Crystal  System  Functional  Remark  Result
a-In–Ga–Zn–O with cation ratio In:Ga:Zn = 1:1:4  Ga atom (bonded to 5 O; 3.62 Å from the defect) at an O vacancy (charge +2; the missing O was bonded to 1 In and 3 Zn; nearest metals Zn at 2.4 Å, Zn at 2.4 Å, Zn at 2.4 Å, In at 2.6 Å and Zn at 3.1 Å)  DFT (r2SCAN)  such values missed their lab check; a learned potential made the glass; includes a lasting rearrangement of the glass  quadrupole coupling C_Q of ⁷¹Ga 20.1 MHz; field-gradient asymmetry η 0.76
low-density a-InGaZnO4 (ρ = 5.24 g/cm³)  Ga atom (bonded to 4 O; 3.46 Å from the defect) at an O vacancy holding two H (charge +2; as one H on metal and a hydroxyl; the missing O was bonded to 2 In and 2 Zn; nearest metals Zn at 1.9 Å, Zn at 2.0 Å, In at 2.3 Å, In at 2.7 Å and Ga at 3.5 Å)  HSE06 on r²SCAN geometries  such values missed their lab check; a learned potential made the glass  quadrupole coupling C_Q of ⁷¹Ga 17.2 MHz
amorphous In-Ga oxide (In:Ga = 1:1)  Ga atom (bonded to 5 O at 1.85 to 2.09 Å), defect-free, quenched sample 3  LAK on r²SCAN geometries  such values missed their lab check; a learned potential made the glass  quadrupole coupling C_Q of ⁷¹Ga -19.9 MHz
a-In–Ga–Zn–O with cation ratio In:Ga:Zn = 4:2:3  Ga atom (bonded to 4 O; 3.71 Å from the defect) at interstitial H (charge -1; as H on metal; nearest metals In at 1.9 Å, In at 1.9 Å, Zn at 3.5 Å, Zn at 3.5 Å and In at 3.6 Å)  DFT (r2SCAN)  such values missed their lab check; a learned potential made the glass; usually not the lowest form at this charge; includes a lasting rearrangement of the glass  quadrupole coupling C_Q of ⁷¹Ga 14.5 MHz; field-gradient asymmetry η 0.17